First-principles data

## pristine Ru(0001), surface Ru atom (bonded to H and 9 Ru, and to C of the adsorbate; level with the adsorbate-free surface's top heavy atom; one of 3 alike) beside intact adsorbed (benzene)(1,3-cyclohexadiene)ruthenium, coverage 0.99 × 10¹⁴ cm⁻²
PBEsol ΔSCF on r²SCAN+rVV10 geometries results
remark: its lab check passed, but had no case like this; partly dissociated, with a bond stretched by over 18%; at best metastable, as a reacted form is lower
Ru 3d5/2 core-level binding energy relative to EF (calibrated against one experimental peak): 279.74 eV
Ru 3d5/2 relative binding energy (substrate line set to zero): -0.25 eV

## bare RuAl(110), surface Ru atom (bonded to 6 Al and 4 Ru, and to O of the adsorbate; level with the adsorbate-free surface's top heavy atom) beside intact adsorbed acetic acid, coverage 1.00 per nm²
RPBE ΔSCF on r²SCAN+rVV10 geometries results
remark: its lab check passed, but had no case like this; its calibration, in a metal, may not carry over
Ru 3d5/2 core-level binding energy relative to EF (calibrated against one experimental peak): 278.68 eV